Calculated properties

S$_{4}$SnZr in P2/m, two-dimensional structure, layer count 1; DFT (r2SCAN); electron affinity χ: 6.26 eV
Ag$_{2}$AlAs$_{2}$GaI$_{2}$(100) slab in C2, 12.3 Å thick film; PBEsol+D3 (remark: doubtful: it includes the strain energy of another functional's geometry); γ$_{surf}$: 0.59 J m-2
SeTe$_{7}$W$_{4}$ in P3m1, neutral tungsten-site vacancy (VW) (site 4 of 4), 36-atom supercell, elemental reference states; DFT-PBE (remark: doubtful: it includes the strain energy of another functional's geometry); E$_{f}$: 2.66 eV
CoFeP in P$\bar{6}$2m; PET-OMat-S (machine-learned potential); formation energy per atom: -0.53 eV/atom